DFT results

Nb3Cr2 (space group I4/mmm, no. 139) by r2SCAN → electronic density of states near the Fermi level (within about 0.2 eV) 1.006 states/eV per atom
SnC (space group P-4m2, no. 115) by optB86b-vdW → electronic density of states near the Fermi level (within about 0.2 eV) 0.362 states/eV per atom
Zr3PdNiCuAl3 (space group P-6, no. 174), +1.5% biaxial strain in the (11-20) plane, other dimensions held by r2SCAN → electronic density of states near the Fermi level (within about 0.2 eV) 0.560 states/eV per atom, energy relative to the unstrained structure 7.221 meV atom⁻¹, mean in-plane stress (negative in compression) 4.408 GPa
Au3Sb2 (space group Ibam, no. 72) by r2SCAN → electronic density of states near the Fermi level (within about 0.2 eV) 0.394 states/eV per atom
CdSnBi2 (space group Fm-3m, no. 225) by HSE06 → electronic density of states near the Fermi level (within about 0.2 eV) 0.501 states/eV per atom, Fermi-surface average of v_F 9.771 10⁵ m/s
TaNbCN (space group C2/m, no. 12) by PBEsol → electronic density of states near the Fermi level (within about 0.2 eV) 0.313 states/eV per atom
BaZnCd6 (space group P4/mmm, no. 123), +1% biaxial strain in the (110) plane by r2SCAN+SOC → electronic density of states near the Fermi level (within about 0.2 eV) 0.457 states/eV per atom
SrPtSn3 (space group I4mm, no. 107), on the lattice of SrPtGe3 by LAK → electronic density of states near the Fermi level (within about 0.2 eV) 0.251 states/eV per atom
NiO (space group P3m1, no. 156) by r2SCAN → electronic density of states near the Fermi level (within about 0.2 eV) 0.381 states/eV per atom, electron spin polarization in an energy window around E_F -99.98 %, largest single-site spin moment (m_max) 1.657 μ_B [observed: NiO (rock salt, Fm-3m): ordered moment 2 μB (for Ni)]
Nb2GaC MAX phase, +2.4% uniaxial strain along [11-20], other dimensions held by HSE06 → electronic density of states near the Fermi level (within about 0.2 eV) 0.354 states/eV per atom, energy relative to the unstrained structure 8.139 meV atom⁻¹, stress along the uniaxial loading direction (positive for tension) 7.229 GPa
Ta2Co2Al (space group P4/mbm, no. 127), +3% biaxial strain in the (001) plane by r2SCAN (remark: doubtful: the k-mesh, or the interpolation on it, may be too coarse) → electronic density of states near the Fermi level (within about 0.2 eV) 0.676 states/eV per atom
Mg2ZrMoN4 (space group P2/m, no. 10) by MS-PBEl → electronic density of states near the Fermi level (within about 0.2 eV) 0.400 states/eV per atom
WRuCo4 (space group F-43m, no. 216) by r2SCAN → electronic density of states near the Fermi level (within about 0.2 eV) 0.838 states/eV per atom, electron spin polarization in an energy window around E_F -59.00 %, largest single-site spin moment (m_max) 1.864 μ_B
MoTiSnS6 (space group P3m1) by LDA → electronic density of states near the Fermi level (within about 0.2 eV) 0.221 states/eV per atom
HfNiGa (space group P-62m), +3% uniaxial strain along [0001] by SCAN → electronic density of states near the Fermi level (within about 0.2 eV) 0.383 states/eV per atom
Ba2Al2P2O (space group I4/mmm, no. 139), on the lattice of Ba2Sc2P2O by SCAN → electronic density of states near the Fermi level (within about 0.2 eV) 0.383 states/eV per atom